Calculated properties

Mg13Ag3 intermetallic (space group P-6m2, no. 187) / r²SCAN / hyperbolic spectral bandwidth Δ(ħω): 0.00 eV / average interband contribution to Im(ε) in the 800–2500 nm range: 45